Q: What does PBEsol give for AuAg₂Sn₃ (Fmm2) (-2% uniaxial strain parallel to [100])?
A: The distance from gold to the furthest atom in its first coordination sphere is 2.923 Å and the average Poisson strain is 0.678 %.